Relaxed structures from a DFT study of interstitial C near the interface of nitrided SiO2 on the polar faces of 4H-SiC

They can include metastable forms and reference structures, such as a clean host or a free molecule. Learned potentials proposed many of the starting structures, and made any amorphous part.

A periodic cell (C84H3N13O62Si122, charge +1, net moment 1 μB), relaxed in r2SCAN:
284
Lattice="11.0972 0 0 -0.4268 11.089 0 -0.4669 -0.38 26.8402" pbc="T T T"
Si 1.771 8.736 0.388
C 0.002 7.974 0.509
C 7.972 0.681 0.559
C 2.016 2.071 0.711
C 10.13 2.928 0.818
C 6.35 6.481 0.787
N 2.408 10.349 0.758
N 5.01 1.335 0.947
C 1.246 5.064 0.871
N 8.331 8.769 0.914
N 5.389 9.515 0.917
N 10.524 10.968 0.904
N 7.107 3.578 1
N 4.217 4.224 1.018
N 9.261 5.8 1.032
Si 9.715 1.129 1.323
C 3.411 7.174 1.348
Si 9.983 9.294 1.308
Si 7.091 9.992 1.286
Si 1.548 0.356 1.352
Si 6.688 1.873 1.377
Si 3.763 2.535 1.387
Si 0.765 3.329 1.436
Si -0.14 6.262 1.437
Si 8.062 7.047 1.434
Si 5.136 7.825 1.441
Si 4.126 10.726 1.352
Si 8.788 4.114 1.459
Si 5.865 4.739 1.472
Si 2.974 5.376 1.532
C 2.463 8.021 1.919
C 1.608 0.336 3.237
C 9.698 1.107 3.227
C 10.155 9.204 3.206
C 7.152 10 3.218
C 6.725 1.821 3.264
C 3.733 2.532 3.285
C 0.769 3.298 3.305
C 8.854 4.059 3.322
C 5.885 4.79 3.335
C -0.067 6.272 3.308
C 8.023 7.023 3.309
C 5.099 7.738 3.329
C 2.12 8.373 3.268
C 4.138 10.672 3.254
C 2.917 5.456 3.388
Si 0.763 9.689 3.84
Si 6.294 0.107 3.901
Si 3.309 0.819 3.917
Si 0.316 1.567 3.896
Si 8.426 2.322 3.917
Si 5.447 3.048 3.931
Si 10.572 4.531 3.935
Si 9.732 7.502 3.924
Si 6.781 8.27 3.942
Si 8.865 10.465 3.869
Si 2.475 3.742 3.975
Si 7.588 5.295 3.958
Si 4.629 6.008 3.978
Si 1.636 6.657 3.995
Si 3.833 8.96 3.968
C 6.298 0.101 5.801
C 3.317 0.83 5.806
C 0.327 1.566 5.786
C 8.436 2.317 5.805
C 5.455 3.057 5.816
C 2.471 3.78 5.843
C 10.577 4.537 5.815
C 7.584 5.292 5.832
C 4.611 6.022 5.848
C 9.724 7.499 5.808
C 6.745 8.251 5.829
C 3.753 8.968 5.834
C 0.771 9.685 5.751
C 8.868 10.446 5.771
C 1.619 6.742 5.85
Si 1.609 0.327 6.41
Si 9.716 1.077 6.416
Si 6.731 1.826 6.444
Si 3.755 2.555 6.45
Si 0.756 3.293 6.438
Si 8.86 4.05 6.433
Si -0.107 6.264 6.448
Si 10.153 9.222 6.422
Si 7.162 9.971 6.443
Si 5.884 4.783 6.463
Si 2.91 5.51 6.466
Si 8.018 7.013 6.459
Si 5.04 7.742 6.471
Si 2.038 8.475 6.456
Si 4.171 10.702 6.457
C 1.606 0.33 8.29
C 9.713 1.075 8.292
C 6.729 1.832 8.329
C 3.757 2.569 8.319
C 0.755 3.304 8.311
C 8.852 4.059 8.301
C 5.873 4.789 8.342
C 2.901 5.528 8.331
C -0.111 6.277 8.314
C 8.01 7.014 8.341
C 5.02 7.748 8.348
C 2.029 8.481 8.343
C 10.148 9.231 8.315
C 7.152 9.971 8.328
C 4.164 10.7 8.341
Si 2.054 2.047 8.912
Si 10.114 2.808 8.895
Si 1.184 5.063 8.922
Si 8.011 0.604 8.964
Si 5.022 1.338 8.974
Si 7.157 3.562 8.966
Si 4.168 4.294 8.983
Si 9.291 5.774 8.966
Si 6.299 6.516 8.979
Si 3.311 7.25 8.99
Si 0.314 7.993 8.979
Si 8.438 8.746 8.964
Si 5.446 9.47 8.98
Si 2.451 10.208 8.983
Si -0.521 10.955 8.956
C 10.103 2.813 10.741
C 2.06 2.045 10.771
C 1.18 5.082 10.776
C -0.091 -0.118 10.857
C 8.007 0.613 10.856
C 5.011 1.345 10.862
C 7.158 3.575 10.854
C 4.163 4.305 10.884
C 9.29 5.778 10.86
C 6.292 6.524 10.865
C 3.295 7.25 10.889
C 0.296 7.996 10.882
C 8.433 8.759 10.854
C 5.432 9.465 10.873
C 2.44 10.208 10.889
Si 0.748 3.311 11.183
Si 1.605 0.374 11.531
Si 9.728 1.123 11.465
Si 6.718 1.852 11.471
Si 3.72 2.578 11.492
Si 8.884 4.043 11.468
Si 5.883 4.8 11.505
Si 2.857 5.519 11.518
Si -0.104 6.255 11.519
Si 8.007 7.028 11.463
Si 5.002 7.734 11.522
Si 1.999 8.476 11.518
Si 10.134 9.262 11.501
Si 7.137 9.98 11.485
Si 4.156 10.706 11.494
C 0.747 3.312 12.906
C 6.697 1.87 13.335
C 8.009 7.044 13.322
C 9.739 1.157 13.361
C 3.7 2.596 13.396
C 8.915 4.037 13.382
C 5.915 4.819 13.412
C 2.831 5.491 13.448
C 4.978 7.713 13.437
C 1.976 8.474 13.399
C 10.122 9.302 13.404
C 7.12 9.995 13.369
C 4.146 10.698 13.382
C 1.604 0.404 13.517
C -0.115 6.239 13.469
Si 0.37 1.825 13.932
Si 8.419 2.347 13.95
Si 2.225 3.723 13.921
Si -0.362 4.369 13.932
Si 7.672 5.317 13.947
Si 6.263 0.148 13.976
Si 3.344 0.875 14.04
Si 5.434 3.116 14.011
Si 9.688 7.571 13.973
Si 6.71 8.249 13.999
Si 3.692 8.971 13.962
Si 8.813 10.542 13.974
Si 4.558 5.956 14.062
Si 1.577 6.725 14.116
Si 0.723 9.736 14.095
C 0.747 3.289 15.228
H 6.72 8.238 15.48
O 8.399 2.19 15.587
O 7.953 5.443 15.561
O 3.486 8.939 15.585
O 8.554 10.738 15.607
N 6.302 0.409 15.716
O 3.645 0.965 15.665
O 4.535 5.689 15.695
N 9.507 7.775 15.677
N 5.381 3.107 15.768
N 0.726 9.438 15.843
N 1.632 6.806 15.896
Si 7.923 0.758 16.216
Si 5.064 1.472 16.324
H 0.732 3.266 16.317
Si 2.126 8.454 16.329
Si 8.978 6.329 16.447
Si 5.001 4.51 16.727
O 10.348 5.454 16.728
Si 10.455 8.785 16.712
Si 0.597 6.273 17.201
O 6.101 5.216 17.687
O 8.201 6.824 17.743
O 0.017 7.705 17.745
O 7.888 0.898 17.79
O 3.899 3.963 17.82
O 9.685 9.677 17.827
O 4.915 1.552 17.942
O 2.568 8.482 17.86
Si 6.849 6.387 18.499
O 1.129 5.682 18.636
O 0.299 0.629 18.698
O 5.951 7.722 18.713
Si 3.986 2.635 18.753
O 2.503 2.029 18.926
Si 9.983 10.511 19.171
Si 7.608 0.453 19.306
Si 2.456 8.901 19.402
O 6.038 10.384 19.396
Si 1.693 0.788 19.514
O 2.081 10.476 19.452
O 9.02 -0.123 19.798
Si 5.531 8.872 19.776
O 7.404 5.77 19.87
Si 0.639 6.428 20.029
O 3.94 8.811 20.026
O 7.404 1.827 20.135
O 10.093 6.307 20.141
O 1.413 7.875 20.122
O 4.585 2.896 20.226
O -0.412 9.862 20.52
Si 8.754 5.579 20.733
O 8.957 3.963 20.916
O 1.276 1.002 21.082
O 6.208 8.457 21.186
Si 7.909 2.795 21.345
O 1.128 5.662 21.378
Si 5.139 2.767 21.732
Si 0.566 -0.307 21.753
O 6.556 3.55 21.865
O 5.559 1.248 22.142
O 8.359 6.252 22.14
O 7.603 10.438 22.147
O 8.585 1.888 22.518
Si 6.575 9.261 22.524
O 1.267 10.063 22.666
O 10.493 0.11 22.764
O 4.002 3.264 22.766
Si 8.934 0.377 22.988
Si 1.209 5.846 22.969
O 5.274 9.943 23.2
O 2.221 7.061 23.346
Si 7.499 6.628 23.428
Si 5.283 0.386 23.476
O 7.241 8.217 23.54
O 3.694 0.555 23.646
O 1.811 4.489 23.581
O 6.066 5.879 23.616
O -0.213 6.134 23.693
Si 2.097 10.592 23.946
Si 3.14 3.718 24.046
O 2.904 9.358 24.546
O 8.573 0.037 24.555
O 8.391 6.218 24.684
Si 2.802 7.782 24.653
O 6.088 0.911 24.808
O 4.103 4.663 24.934
Si 5.127 5.899 24.924
O 2.57 2.585 25.049
Si 9.928 5.976 24.992
O 4.266 7.258 25.029
O 1.552 0.165 25.052
O -0.106 2.099 25.221
O 8.23 2.375 25.389
Si 7.56 0.872 25.516
O 10.008 4.431 25.481
Si 1.398 1.659 25.665
Si 9.709 2.884 25.836
O 1.795 7.58 25.909
O 10.279 7.195 26.023
O 6.092 5.905 26.224
H 0.855 4.673 26.62

A periodic cell (C84H3N13O62Si122, charge +2), relaxed in HSE06:
284
Lattice="11.0972 0 0 -0.4268 11.089 0 -0.4669 -0.38 26.8402" pbc="T T T"
Si 1.917 8.601 0.278
C 0.102 7.94 0.547
C 7.985 0.681 0.566
C 2.03 2.033 0.723
C 10.132 2.923 0.83
C 6.302 6.508 0.79
N 2.427 10.208 0.823
C 1.227 5.045 0.879
N 8.368 8.764 0.938
N 5.409 9.53 0.931
N 10.54 10.948 0.921
N 5.006 1.339 0.964
N 7.093 3.588 1.015
N 4.187 4.267 1.038
N 9.245 5.802 1.054
Si 9.725 1.12 1.331
C 3.213 7.391 1.283
Si 10.034 9.274 1.321
Si 7.124 9.997 1.297
Si 1.564 0.296 1.351
Si 6.691 1.876 1.383
Si 3.756 2.543 1.399
Si 0.767 3.299 1.446
Si -0.155 6.242 1.45
Si 8.05 7.056 1.45
Si 4.142 10.723 1.367
Si 8.781 4.111 1.47
Si 5.85 4.753 1.484
Si 2.924 5.404 1.536
Si 5.107 7.873 1.458
C 2.582 7.962 2.292
C 1.62 0.324 3.246
C 9.704 1.102 3.234
C 10.159 9.199 3.229
C 7.155 10.001 3.225
C 6.728 1.828 3.269
C 3.736 2.541 3.291
C 0.772 3.296 3.314
C 8.847 4.056 3.33
C 5.878 4.8 3.343
C -0.084 6.263 3.321
C 8.017 7.023 3.321
C 5.087 7.747 3.332
C 4.149 10.69 3.266
C 2.91 5.479 3.382
C 2.054 8.436 3.38
Si 6.31 0.121 3.914
Si 3.312 0.831 3.934
Si 0.316 1.568 3.906
Si 8.428 2.321 3.926
Si 5.45 3.054 3.941
Si 10.56 4.516 3.948
Si 9.72 7.501 3.946
Si 0.698 9.75 3.927
Si 8.861 10.467 3.885
Si 2.477 3.745 3.98
Si 7.584 5.296 3.97
Si 4.628 6.014 3.994
Si 1.584 6.592 4.043
Si 6.783 8.272 3.954
Si 3.906 9.017 4.023
C 6.296 0.106 5.807
C 3.314 0.837 5.815
C 0.326 1.569 5.791
C 8.435 2.318 5.808
C 5.453 3.062 5.819
C 2.47 3.79 5.843
C 10.573 4.538 5.821
C 7.58 5.295 5.838
C 9.718 7.504 5.821
C 6.737 8.255 5.834
C 0.756 9.7 5.792
C 8.863 10.448 5.779
C 4.606 6.029 5.854
C 1.613 6.747 5.869
C 3.749 8.975 5.856
Si 1.605 0.343 6.437
Si 9.713 1.08 6.426
Si 0.754 3.298 6.447
Si 8.854 4.051 6.442
Si 6.731 1.832 6.454
Si 3.755 2.564 6.459
Si 5.882 4.785 6.473
Si 2.911 5.511 6.483
Si -0.123 6.264 6.466
Si 8.01 7.015 6.472
Si 5.041 7.742 6.491
Si 2.029 8.484 6.479
Si 10.136 9.225 6.451
Si 7.157 9.975 6.456
Si 4.171 10.719 6.477
C 1.603 0.337 8.301
C 9.71 1.078 8.293
C 6.726 1.836 8.331
C 3.754 2.575 8.32
C 0.752 3.308 8.312
C 8.848 4.063 8.302
C 5.869 4.793 8.344
C 2.898 5.533 8.335
C -0.116 6.281 8.32
C 8.004 7.017 8.345
C 10.14 9.235 8.328
C 7.147 9.974 8.331
C 4.16 10.705 8.348
C 5.015 7.752 8.354
C 2.024 8.486 8.351
Si 2.052 2.053 8.92
Si 10.11 2.811 8.897
Si 1.179 5.066 8.926
Si 8.007 0.608 8.969
Si 5.019 1.345 8.981
Si 7.153 3.566 8.971
Si 4.166 4.298 8.991
Si 9.285 5.776 8.973
Si 6.295 6.518 8.987
Si 3.307 7.253 9
Si 0.307 7.997 8.99
Si 8.431 8.749 8.975
Si 5.442 9.474 8.989
Si 2.447 10.214 8.994
Si -0.526 10.961 8.967
C 10.097 2.815 10.735
C 2.058 2.047 10.769
C 1.176 5.087 10.772
C -0.095 -0.115 10.858
C 8.003 0.616 10.852
C 5.006 1.348 10.86
C 7.154 3.579 10.851
C 4.159 4.309 10.881
C 9.285 5.781 10.858
C 6.287 6.526 10.864
C 3.29 7.252 10.888
C 0.29 7.998 10.882
C 8.427 8.762 10.853
C 5.426 9.467 10.872
C 2.435 10.211 10.889
Si 0.743 3.314 11.172
Si 1.601 0.378 11.536
Si 9.723 1.126 11.465
Si 6.714 1.856 11.468
Si 3.715 2.582 11.493
Si 8.88 4.045 11.468
Si 5.878 4.803 11.505
Si 2.853 5.521 11.519
Si -0.109 6.256 11.52
Si 8.002 7.03 11.461
Si 4.997 7.736 11.524
Si 1.994 8.478 11.517
Si 10.129 9.266 11.502
Si 7.132 9.984 11.484
Si 4.151 10.71 11.494
C 0.741 3.315 12.89
C 6.692 1.874 13.325
C 8.004 7.047 13.313
C 9.736 1.159 13.352
C 3.693 2.6 13.389
C 8.912 4.039 13.373
C 5.911 4.821 13.403
C 2.825 5.491 13.439
C 4.973 7.713 13.431
C 1.97 8.474 13.39
C 10.116 9.304 13.397
C 7.114 9.998 13.36
C 4.141 10.7 13.373
C 1.598 0.406 13.509
C -0.121 6.239 13.458
Si 0.365 1.829 13.917
Si 8.414 2.348 13.941
Si 2.217 3.724 13.906
Si -0.366 4.37 13.921
Si 7.668 5.32 13.937
Si 6.258 0.153 13.966
Si 3.341 0.879 14.03
Si 5.428 3.119 14.005
Si 9.683 7.572 13.965
Si 6.706 8.252 13.99
Si 3.685 8.972 13.955
Si 8.806 10.545 13.966
Si 4.553 5.954 14.057
Si 1.571 6.725 14.103
Si 0.719 9.734 14.087
C 0.742 3.29 15.203
O 7.947 5.447 15.544
H 6.717 8.246 15.468
O 3.645 0.969 15.649
O 8.395 2.191 15.573
O 3.474 8.935 15.571
O 8.545 10.742 15.593
N 6.298 0.416 15.699
O 4.527 5.678 15.684
N 9.499 7.775 15.665
N 5.376 3.109 15.757
N 0.721 9.429 15.826
N 1.625 6.8 15.874
Si 7.917 0.761 16.2
Si 5.061 1.475 16.308
H 0.728 3.262 16.291
Si 2.115 8.445 16.311
Si 8.972 6.328 16.432
Si 4.998 4.509 16.722
O 10.341 5.45 16.691
Si 10.455 8.777 16.699
Si 0.588 6.263 17.172
O 6.094 5.22 17.679
O 8.195 6.812 17.73
O 0.014 7.69 17.722
O 7.88 0.897 17.772
O 3.902 3.957 17.815
O 2.555 8.469 17.84
O 9.708 9.673 17.817
O 4.914 1.55 17.922
Si 6.845 6.385 18.492
O 1.116 5.661 18.601
O 0.281 0.637 18.698
Si 3.979 2.621 18.735
O 5.951 7.72 18.708
O 2.502 2.006 18.89
Si 9.979 10.509 19.163
Si 7.599 0.437 19.28
Si 2.441 8.883 19.38
O 6.022 10.379 19.369
O 2.05 10.452 19.432
Si 1.687 0.778 19.492
O 9.001 -0.158 19.769
Si 5.516 8.873 19.758
O 7.401 5.78 19.868
Si 0.629 6.401 19.994
O 3.926 8.805 20.001
O 7.403 1.803 20.122
O 10.086 6.289 20.113
O 1.406 7.844 20.098
O 4.564 2.864 20.215
O -0.418 9.881 20.523
Si 8.755 5.562 20.711
O 8.947 3.946 20.88
O 1.293 1.011 21.062
O 6.184 8.48 21.176
Si 7.901 2.782 21.317
O 1.099 5.612 21.341
Si 0.57 -0.281 21.74
Si 5.138 2.753 21.71
O 6.548 3.542 21.828
O 5.571 1.245 22.145
O 8.394 6.214 22.141
O 7.632 10.425 22.146
O 8.568 1.89 22.508
Si 6.588 9.263 22.509
O 1.266 10.101 22.67
O 10.504 0.152 22.755
O 4.01 3.249 22.755
Si 1.234 5.843 22.916
Si 8.942 0.387 22.974
O 2.252 7.086 23.181
O 5.312 9.955 23.219
Si 7.546 6.622 23.421
Si 5.306 0.393 23.481
O 7.251 8.202 23.508
O 1.876 4.532 23.581
O 6.132 5.849 23.644
O 3.719 0.569 23.666
O -0.149 6.137 23.714
Si 2.12 10.605 23.934
Si 3.171 3.711 24.039
O 8.588 0.053 24.547
Si 2.822 7.779 24.498
O 2.944 9.355 24.482
O 8.454 6.272 24.687
O 6.102 0.919 24.821
O 4.169 4.612 24.941
Si 5.15 5.879 24.908
Si 9.98 5.98 24.997
O 4.244 7.211 24.952
O 1.601 0.153 25.084
O 2.563 2.602 25.052
O -0.09 2.089 25.25
O 8.244 2.379 25.408
Si 7.576 0.876 25.507
O 10.019 4.431 25.489
Si 1.417 1.651 25.668
O 1.744 7.567 25.699
Si 9.723 2.885 25.841
O 10.33 7.152 26.083
O 6.06 5.963 26.248
H 0.826 4.657 26.629

A periodic cell (C84H3N13O62Si122, charge +1, net moment 1 μB), relaxed in HSE06:
284
Lattice="11.0972 0 0 -0.4268 11.089 0 -0.4669 -0.38 26.8402" pbc="T T T"
C 8.023 0.696 0.613
C 2.063 2.072 0.748
C 6.358 6.559 0.751
C 0.37 8.095 0.759
C 10.158 2.936 0.859
C 1.251 5.082 0.881
N 8.445 8.806 0.939
N 5.463 9.585 0.944
N 5.051 1.402 0.975
N 7.137 3.631 1.007
N 4.227 4.309 1.012
N 9.3 5.847 1.019
C 3.389 7.33 1.029
N 2.518 10.281 1.01
N 10.595 10.988 0.961
Si 7.155 10.023 1.333
Si 1.629 0.346 1.433
Si 9.763 1.139 1.382
Si 6.723 1.924 1.405
Si 3.8 2.61 1.407
Si 8.084 7.095 1.421
Si 5.099 7.891 1.41
Si 10.091 9.334 1.387
Si 4.204 10.789 1.433
Si 0.8 3.346 1.465
Si 8.811 4.151 1.474
Si 5.882 4.804 1.46
Si 2.991 5.541 1.471
Si -0.124 6.251 1.485
Si 2.114 8.61 1.47
C 7.179 10.05 3.244
C 1.621 0.406 3.305
C 9.723 1.154 3.267
C 6.753 1.884 3.285
C 3.749 2.616 3.295
C 0.784 3.36 3.323
C 8.872 4.117 3.33
C 5.895 4.861 3.324
C 2.918 5.583 3.34
C -0.071 6.335 3.325
C 8.017 7.077 3.297
C 5.061 7.81 3.303
C 2.049 8.543 3.329
C 10.169 9.268 3.267
C 4.192 10.762 3.308
Si 6.324 0.168 3.932
Si 3.333 0.897 3.943
Si 0.338 1.632 3.932
Si 8.447 2.381 3.933
Si 5.465 3.119 3.932
Si 10.588 4.591 3.947
Si 9.724 7.565 3.939
Si 6.757 8.323 3.93
Si 3.769 9.041 3.948
Si 0.763 9.773 3.944
Si 8.878 10.513 3.908
Si 2.491 3.851 3.955
Si 7.593 5.355 3.955
Si 4.625 6.09 3.954
Si 1.64 6.818 3.956
C 6.314 0.162 5.822
C 3.325 0.897 5.826
C 0.333 1.633 5.811
C 8.446 2.377 5.815
C 5.465 3.119 5.815
C 2.479 3.856 5.829
C 10.583 4.6 5.82
C 7.589 5.35 5.829
C 4.613 6.085 5.83
C 1.62 6.815 5.833
C 9.721 7.559 5.817
C 6.74 8.306 5.82
C 3.751 9.032 5.832
C 0.758 9.764 5.822
C 8.871 10.504 5.797
Si 1.614 0.398 6.438
Si 9.722 1.136 6.429
Si 6.74 1.886 6.45
Si 3.761 2.624 6.444
Si 0.767 3.361 6.437
Si 8.865 4.111 6.432
Si 2.908 5.585 6.448
Si -0.096 6.33 6.441
Si 5.884 4.846 6.453
Si 8.014 7.071 6.456
Si 5.032 7.806 6.459
Si 2.041 8.538 6.463
Si 10.148 9.281 6.45
Si 7.164 10.024 6.451
Si 4.177 10.757 6.458
C 1.609 0.388 8.307
C 9.714 1.126 8.299
C 6.732 1.886 8.332
C 3.759 2.626 8.314
C 0.759 3.36 8.31
C 8.853 4.112 8.298
C 5.874 4.842 8.333
C 2.903 5.585 8.318
C -0.11 6.332 8.308
C 8.008 7.065 8.339
C 5.019 7.798 8.339
C 2.03 8.534 8.349
C 10.143 9.281 8.333
C 7.152 10.018 8.333
C 4.166 10.751 8.343
Si 2.058 2.102 8.91
Si 10.114 2.86 8.889
Si 1.186 5.117 8.908
Si -0.094 -0.082 8.961
Si 8.011 0.652 8.962
Si 5.022 1.39 8.967
Si 7.156 3.615 8.96
Si 4.168 4.348 8.97
Si 9.292 5.824 8.957
Si 6.296 6.566 8.969
Si 3.312 7.301 8.981
Si 0.315 8.043 8.977
Si 8.436 8.793 8.966
Si 5.444 9.516 8.976
Si 2.453 10.259 8.982
C 10.098 2.854 10.733
C 2.06 2.088 10.764
C 7.155 3.617 10.848
C 1.177 5.126 10.76
C -0.094 -0.075 10.859
C 8.005 0.653 10.852
C 5.009 1.386 10.855
C 4.161 4.347 10.868
C 9.286 5.817 10.851
C 6.289 6.563 10.857
C 3.294 7.291 10.878
C 0.294 8.037 10.876
C 8.431 8.798 10.85
C 5.43 9.502 10.868
C 2.438 10.251 10.884
Si 0.745 3.354 11.159
Si 8.004 7.066 11.447
Si 1.603 0.416 11.522
Si 9.723 1.164 11.461
Si 6.717 1.892 11.46
Si 3.717 2.619 11.476
Si 8.88 4.081 11.461
Si 5.877 4.839 11.491
Si 2.854 5.559 11.494
Si -0.108 6.294 11.5
Si 4.999 7.769 11.512
Si 1.999 8.517 11.501
Si 10.133 9.302 11.491
Si 7.136 10.017 11.473
Si 4.154 10.744 11.48
C 0.737 3.345 12.88
C 6.694 1.898 13.325
C 8.004 7.074 13.303
C 9.735 1.189 13.359
C 3.691 2.627 13.378
C 8.909 4.064 13.379
C 5.904 4.843 13.399
C 2.82 5.519 13.412
C -0.124 6.269 13.441
C 4.973 7.734 13.431
C 1.974 8.507 13.381
C 10.12 9.333 13.393
C 7.12 10.023 13.354
C 4.144 10.726 13.365
C 1.597 0.435 13.504
Si 0.367 1.86 13.908
Si 2.216 3.755 13.888
Si -0.366 4.401 13.91
Si 7.658 5.347 13.921
Si 9.684 7.601 13.947
Si 3.689 8.997 13.945
Si 6.264 0.172 13.951
Si 3.339 0.902 14.012
Si 8.412 2.371 13.955
Si 5.424 3.135 13.991
Si 4.538 5.968 14.046
Si 6.707 8.276 13.979
Si 8.81 10.57 13.963
Si 1.57 6.754 14.066
Si 0.722 9.761 14.08
C 0.749 3.324 15.193
O 7.914 5.485 15.533
H 6.723 8.271 15.459
O 3.637 0.968 15.635
O 8.385 2.191 15.596
O 3.48 8.949 15.567
O 8.556 10.748 15.598
N 6.304 0.409 15.69
N 5.362 3.094 15.747
O 4.457 5.64 15.67
N 9.499 7.805 15.652
N 1.62 6.815 15.837
N 0.729 9.443 15.829
Si 7.917 0.75 16.212
Si 5.059 1.456 16.284
H 0.739 3.296 16.281
Si 2.121 8.448 16.295
Si 8.953 6.361 16.401
O 10.312 5.461 16.637
Si 4.957 4.477 16.703
Si -0.63 8.782 16.695
Si 0.574 6.255 17.101
O 6.067 5.22 17.605
O 8.181 6.847 17.706
O 0.014 7.667 17.705
O 7.872 0.825 17.799
O 2.566 8.434 17.829
O 9.737 9.659 17.842
O 4.922 1.488 17.901
O 3.92 3.896 17.85
O 1.108 5.59 18.497
Si 6.866 6.306 18.457
Si 4.006 2.542 18.744
O 0.294 0.601 18.787
O 5.985 7.608 18.83
O 2.53 1.928 18.947
Si 10 10.453 19.213
Si 7.608 0.351 19.308
Si 2.447 8.797 19.379
O 6.041 10.281 19.421
O 2.053 10.365 19.47
Si 1.714 0.704 19.557
O 7.49 5.493 19.688
O 9.009 -0.239 19.81
Si 5.525 8.784 19.836
Si 0.667 6.273 19.92
O 3.926 8.71 20.02
O 1.414 7.729 20.068
O 7.406 1.699 20.185
O 4.637 2.713 20.217
O 10.132 6.136 20.158
O -0.396 9.809 20.569
Si 8.749 5.433 20.678
O 8.933 3.846 21.023
O 1.345 0.911 21.139
O 1.261 5.399 21.171
O 6.153 8.405 21.278
Si 7.89 2.658 21.405
Si 5.111 2.542 21.741
Si 0.173 10.713 21.806
O 6.509 3.345 21.945
O 8.16 6.232 21.952
O 5.465 1.022 22.216
O 7.63 10.326 22.226
O 8.579 1.772 22.577
Si 6.616 9.151 22.615
O 3.907 3.027 22.695
Si 1.176 5.622 22.746
O 10.515 0.046 22.802
O 1.267 9.993 22.759
Si 8.958 0.276 23.057
O 1.802 7.066 23.16
O -0.365 5.629 23.285
Si 7.353 6.489 23.301
O 5.34 9.771 23.386
O 5.839 5.961 23.544
Si 5.301 0.208 23.602
O 1.994 4.536 23.585
O 7.339 8.077 23.573
O 3.736 0.238 23.919
Si 3.194 3.555 24.025
Si 2.028 10.401 24.121
O 8.246 5.738 24.409
O 8.607 -0.052 24.623
Si 9.803 5.583 24.585
Si 2.38 7.488 24.585
O 2.535 9.037 24.796
O 6.132 0.825 24.862
O 4.328 4.3 24.901
Si 4.989 5.764 24.908
O 2.493 2.475 24.98
O 3.736 6.786 24.979
O 1.519 0.049 25.194
O -0.123 1.947 25.273
O 8.244 2.296 25.418
O 10.057 4.275 25.436
O 10.123 6.947 25.545
Si 7.593 0.795 25.579
Si 1.389 1.569 25.725
O 1.211 7.051 25.728
Si 9.72 2.755 25.883
O 5.956 6.08 26.159
C 0.051 7.289 26.233
H 0.806 4.671 26.631
